At the DFT-r2SCAN level, monoclinic BaAuGa₁₁ (C2/m) shows an electrons per atom (filled shells, Ga 4p) of 2.0 and a band centre from the Fermi level (filled shells, Ga 4p) of -4.08 eV. At the DFT-r2SCAN level, orthorhombic LiSrLaS₃ (Pnma) shows an energy above hull of 0.0 meV/atom, a cohesive energy of 4.95 eV/atom and a density of 3.98 g/cm³. According to DFT-r2SCAN, monoclinic Ag₅S₂F₂ (C2/m) has a field gradient Vzz (S) of 4.62 ×10²¹ V/m², a field gradient's asymmetry (S) of 0.34, a quadrupole coupling size (S) of 7.75 MHz, a highest NQR line (S) of 3.95 MHz, a field gradient Vzz (F) of 5.86 ×10²¹ V/m² and a field gradient's asymmetry (F) of 0.24. According to DFT-r2SCAN, trigonal Sc₂Ru₃Sn (P3̄m1) has a nearest neighbours (Sc–Ru) of 2.70 Å and a nearest neighbours (Ru–Sn) of 2.72 Å. According to r²SCAN+rVV10, C24H36N2O6S2 (P-1) has an electrons per atom (filled shells, N 2p) of 3.8, a band centre from the valence band top (filled shells, N 2p) of -7.69 eV, an electrons per atom (filled shells, S 3p) of 1.4 and a band centre from the valence band top (filled shells, S 3p) of -6.81 eV. At the DFT-r2SCAN level, monoclinic Cu₂InF₈ (C2/m) shows a field gradient Vzz (Cu) of -4.76 ×10²¹ V/m², a field gradient's asymmetry (Cu) of 0.11, a quadrupole coupling size (Cu) of 25.3 MHz, a highest NQR line (Cu) of 12.7 MHz, a field gradient Vzz (In) of 7.88 ×10²¹ V/m² and a field gradient's asymmetry (In) of 0.34. According to DFT-r2SCAN, tetragonal HfRhPt₂ (P4/mmm) has an absorption of a small sphere in water (400 to 700 nm) of 7.4 μm²/μm³ and an absorption of a small sphere in water (700 to 1350 nm) of 4.4 μm²/μm³. At the DFT-r2SCAN level, La3AgSn (C2/m) shows a states at the Fermi level of 0.83 per eV per atom. At the DFT-r2SCAN level, orthorhombic Ca₂RhIr₂ (Immm) shows an energy of formation of -0.44 eV per atom. According to DFT-r2SCAN, monoclinic Y₂ScZrN₄ (P2/m) has an elastic constant (C11) of 396 GPa, an elastic constant (C12) of 101 GPa, an elastic constant (C13) of 105 GPa, an elastic constant (C22) of 397 GPa, an elastic constant (C23) of 105 GPa and an elastic constant (C33) of 410 GPa. At the DFT-r2SCAN level, orthorhombic HfMoAl (Imma) shows a nearest neighbours (Mo–Mo) of 2.63 Å, a nearest neighbours (Al–Al) of 2.65 Å and a nearest neighbours (Hf–Al) of 3.08 Å. At the DFT-r2SCAN level, monoclinic Pd₈Si₂P (C2/m) shows a field gradient Vzz (Si) of -1.33 ×10²¹ V/m², a field gradient's asymmetry (Si) of 0.21, a field gradient Vzz (P) of 0.42 ×10²¹ V/m² and a field gradient's asymmetry (P) of 0.40. According to DFT-r2SCAN, tetragonal SrCa₂GeN (P4/mmm) has an interband ε2 (3 eV) of 5.5 and an interband ε2 (5 eV) of 5.5. According to r²SCAN+rVV10, triclinic C₉H₉ClN₄O (P1̄) has a mean Bader charge (C) of 0.39 e, a mean Bader charge (H) of 0.16 e, a mean Bader charge (O) of -1.26 e, a mean Bader charge (N) of -0.84 e and a mean Bader charge (Cl) of -0.26 e. According to r²SCAN+rVV10, C10H12AgN5O3 (C2/c) has an energy of formation of -0.13 eV per atom. According to DFT-r2SCAN, monoclinic ZrTi₂Ni₃PdAs₄ (Pm) has a nearest neighbours (Ni–As) of 2.32 Å, a nearest neighbours (Pd–As) of 2.46 Å, a nearest neighbours (Ti–As) of 2.49 Å and a nearest neighbours (Zr–As) of 2.70 Å. At the DFT-r2SCAN level, hexagonal Sc₂TiAl₃ (P6₃/mmc) shows a states at the Fermi level of 0.75 per eV per atom. According to r²SCAN+rVV10, triclinic Sn₂H₃CPO₃Cl₂ (P1̄) has an electron density of states mass of 2.4 m_e, an effective density of conduction states at 300 K of 9.4e+19 per cm³, a distance to the next conduction band of 0.28 eV, a hole mass of 2.2 m_e, a hole density of states mass of 2.4 m_e and an effective density of valence states at 300 K of 9.3e+19 per cm³. At the DFT-r2SCAN level, tetragonal LaPd₄Zn₈ (I4/mmm) shows a colour CIELAB (L*) of 83, a colour CIELAB (a*) of 2, a colour CIELAB (b*) of 8 and a colour CIELAB (C*) of 8. According to r²SCAN+rVV10, orthorhombic C₄H₈AgNO₂S (P2₁2₁2₁) has a mean electron mass of 5.30 electron masses. At the DFT-r2SCAN level, tetragonal SrRhPdSi₂ (I4̄m2) shows a plasma frequency of 4.57 eV, a rms Fermi velocity of 5.00 ×10⁵ m/s, a resistivity times mean free path of 12.6 ×10⁻¹⁶ Ω m², a lowest plasma frequency of 4.38 eV, a highest plasma frequency of 4.66 eV and a resistivity times mean free path along best axis of 11.1 ×10⁻¹⁶ Ω m². At the r²SCAN+U level, orthorhombic InCrO₄ (Cmcm) shows a nearest neighbours (Cr–O) of 1.65 Å and a nearest neighbours (In–O) of 2.16 Å. According to r²SCAN+rVV10, orthorhombic KLi(NH₂)₂ (Pnma) has an electrons per atom (filled shells, K 3p) of 6.0, a band centre from the valence band top (filled shells, K 3p) of -13.16 eV, an electrons per atom (filled shells, N 2p) of 4.5, a band centre from the valence band top (filled shells, N 2p) of -2.62 eV, an electrons per atom (filled shells, H 1s) of 0.4 and a band centre from the valence band top (filled shells, H 1s) of -5.72 eV. At the r²SCAN+rVV10 level, tetragonal In₂AlSe₄ (I4̄2m) shows a mean Bader charge (In) of 1.01 e, a mean Bader charge (Al) of 2.21 e and a mean Bader charge (Se) of -1.06 e.